With LAK ΔSCF on r²SCAN geometries, we obtain for the O atom (of those within 4 Å) whose 1s level changes most at interstitial H (charge -1) in amorphous In-Ga-Zn oxide (In:Ga:Zn = 5:1:3) (remark: not checked against measurements; a learned potential made the glass; some sites include a lasting rearrangement of the glass; most sites probably have a lower form) an intersite spread in the chemical shift of the O 1s photoelectron binding energy (1σ, 24 sites) of 0.38 eV. With r²SCAN ΔSCF, we obtain for the O atom (of those within 4 Å) whose 1s level changes most at an O vacancy (charge +2) in a-InGaZnO (In:Ga:Zn = 1:1:4) (remark: not checked against measurements; a learned potential made the glass; some sites include a lasting rearrangement of the glass) an intersite spread in the chemical shift of the O 1s photoelectron binding energy (1σ, 24 sites) of 0.45 eV. With r²SCAN ΔSCF, we obtain for a hydroxyl's O at interstitial H (charge -1; with two electrons trapped on metals) in amorphous In-Ga oxide (In:Ga = 1:2) (remark: a learned potential made the glass; some sites may ionize in a larger cell; some sites aren't minima in HSE06; most sites include a lasting rearrangement of the glass; most sites are probably less stable than at charge +1) an intersite spread in the chemical shift of the O 1s photoelectron binding energy (1σ, 33 sites) of 0.44 eV. Calculations on the O atom (of those within 4 Å) whose 1s level changes most at an O vacancy (charge +2) in a-InGaZnO (In:Ga:Zn = 3:2:1) with r²SCAN ΔSCF (remark: not checked against measurements; a learned potential made the glass; some sites aren't minima in HSE06; some sites include a lasting rearrangement of the glass) yield an intersite spread in the chemical shift of the O 1s photoelectron binding energy (1σ, 36 sites) of 0.52 eV. Calculations on a hydroxyl's O at interstitial H (charge +1) in In2O3 (amorphous) with r²SCAN ΔSCF (remark: a learned potential made the glass; some sites aren't minima in HSE06; some sites include a lasting rearrangement of the glass) yield an intersite spread in the chemical shift of the O 1s photoelectron binding energy (1σ, 29 sites) of 0.37 eV. Calculations on a hydroxyl's O at interstitial H (charge +1) in a-InGaZnO4 (cooling rate 270 K/ps) with HSE06 ΔSCF on r²SCAN geometries (remark: a learned potential made the glass; some sites include a lasting rearrangement of the glass) yield an intersite spread in the chemical shift of the O 1s photoelectron binding energy (1σ, 36 sites) of 0.48 eV.